We ran LDA on Li5HF4 [R-3m, #166] (under biaxial strain of +1.5% in the (0001) plane) and found that its harmonic mean of the directional hole effective masses is 1.500 m0, its total energy per atom referenced to zero strain is 1.809 meV/atom and its mean in-plane stress σ∥ (positive = tensile) is 2.463 GPa.
We ran rev-vdW-DF2 on SnZnSSe [P3m1] (+1% biaxial strain in the (0001) plane) and found that its harmonic mean of the directional hole effective masses is 0.371 m0, its total energy per atom referenced to zero strain is 1.431 meV/atom and its mean in-plane stress σ∥ (positive = tensile) is 0.962 GPa.
When C4H9Cl2F3O3PSeSb [P2_1/c, #14] (using the C4H9Cl2F3O3PSSb cell parameters) is calculated with rVV10 (remark: doubtful: two programs disagree under rVV10), the harmonic mean of the directional hole effective masses is 2.396 m0.
When Cs2NaCoC6N6 [Fm-3m, #225] (under biaxial strain of +3.6% in the (001) plane) is calculated with r²SCAN (remark: doubtful), the harmonic mean of the directional hole effective masses is 5.034 m0.
When Ag2SbGaSe4 [Aem2, #39] is calculated with r²SCAN, the harmonic mean of the directional hole effective masses is 0.772 m0 and the energy relative to the I-4 ordering is 25.19 meV/atom.
When Ba2SeH2 [I4/mmm] is calculated with PBEsol, the harmonic mean of the directional hole effective masses is 1.449 m0, the Hill-averaged shear modulus GH is 18.49 GPa, the Young's modulus (Voigt–Reuss–Hill average) is 47.71 GPa, the elastic constant C11 is 80.18 GPa and the elastic constant C12 is 15.13 GPa.
When SnH7N3O3 [P2_1/c, #14] is calculated with r2SCAN+D3(BJ), the harmonic mean of the directional hole effective masses is 2.993 m0.
When RbLi2BiCl6 [R-3, #148] is calculated with PBEsol (remark: doubtful), the harmonic mean of the directional hole effective masses is 3.125 m0.